According to DFT-PBE, PdSe2(0 0 1) surface [Pa-3] (12.5 Å film) has an avg. NN distance r_NN of 2.480 Å, a film thickness measured between the outermost atomic centers of 11.07 Å and a shortest interatomic distance d_min of 2.409 Å.

According to r2SCAN+D3(BJ), a nanosheet of Cu2SO4 [Fddd] (2 layers) has an avg. NN distance r_NN of 1.594 Å, a thickness between the outermost atoms of 5.378 Å and an average spacing between neighboring layers of 3.568 Å.

At the DFT-PBEsol level, the (110) surface of GeO2 [C2221] (4.4 Å film) shows an avg. NN distance r_NN of 1.752 Å, a film thickness measured between the outermost atomic centers of 2.448 Å and a shortest interatomic distance d_min of 1.725 Å.

According to DFT-PBE, the (11-20) surface of rhombohedral Bi [R-3m] (6.9 Å film) has an avg. NN distance r_NN of 2.948 Å, a film thickness measured between the outermost atomic centers of 4.289 Å and a shortest interatomic distance d_min of 2.856 Å.

At the DFT-PBE level, ordered Hf0.5Zr0.5N(11-20) surface [P-6m2] (7.9 Å film) shows an avg. NN distance r_NN of 2.171 Å, a film thickness measured between the outermost atomic centers of 6.331 Å and a shortest interatomic distance d_min of 2.070 Å.

According to DFT-PBEsol, the (10-10) surface of K2HgAs [P63/mmc] (13.5 Å film) has an avg. NN distance r_NN of 3.057 Å, a film thickness measured between the outermost atomic centers of 12.19 Å and a shortest interatomic distance d_min of 2.670 Å.

At the DFT-PBE level, the (110) surface of TiSi [Fm-3m] (5.4 Å film) shows an avg. NN distance r_NN of 2.506 Å, a film thickness measured between the outermost atomic centers of 4.000 Å and a shortest interatomic distance d_min of 2.449 Å.

According to DFT-PBE, Ca2InN(0 0 1) surface [Cmcm] (12.5 Å film) has an avg. NN distance r_NN of 2.522 Å, a film thickness measured between the outermost atomic centers of 10.32 Å and a shortest interatomic distance d_min of 2.337 Å.

At the DFT-PBE level, Nb3CN2(0 1 0) surface [Immm] (8.8 Å film) shows an avg. NN distance r_NN of 2.157 Å, a film thickness measured between the outermost atomic centers of 7.007 Å and a shortest interatomic distance d_min of 2.101 Å.

According to DFT-PBEsol, CoRu(0 0 1) surface [Cmcm] (7.8 Å film) has an avg. NN distance r_NN of 2.388 Å, a film thickness measured between the outermost atomic centers of 5.994 Å and a shortest interatomic distance d_min of 2.303 Å.

At the DFT-PBE level, ZrSiC2(10-10) surface [P6_3mc] (8.8 Å film) shows an avg. NN distance r_NN of 1.952 Å, a film thickness measured between the outermost atomic centers of 8.091 Å and a shortest interatomic distance d_min of 1.788 Å.

At the DFT-PBE level, the (110) surface of bct Sn [I4/mmm] (10.3 Å film) shows an avg. NN distance r_NN of 3.203 Å, a film thickness measured between the outermost atomic centers of 7.289 Å and a shortest interatomic distance d_min of 3.203 Å.

According to DFT-PBEsol, the (11-20) surface of Ga2AlPAs2 [P3m1] (7.9 Å film) has an avg. NN distance r_NN of 2.385 Å, a film thickness measured between the outermost atomic centers of 6.552 Å and a shortest interatomic distance d_min of 2.320 Å.

According to PBE+D3(BJ), a nanosheet of ordered In0.5Ga0.5Se [P-3m1] (3 layers) has an avg. NN distance r_NN of 2.572 Å, a thickness between the outermost atoms of 21.54 Å and an average spacing between neighboring layers of 8.204 Å.

According to DFT-PBE, NaY2ScS4(0 1 0) surface [C2/m] (7.7 Å film) has an avg. NN distance r_NN of 2.634 Å, a film thickness measured between the outermost atomic centers of 6.004 Å and a shortest interatomic distance d_min of 2.515 Å.

According to DFT-PBEsol, ordered InAs0.5Sb0.5(11-20) surface [P3m1] (6.7 Å film) has an avg. NN distance r_NN of 2.675 Å, a film thickness measured between the outermost atomic centers of 5.166 Å and a shortest interatomic distance d_min of 2.606 Å.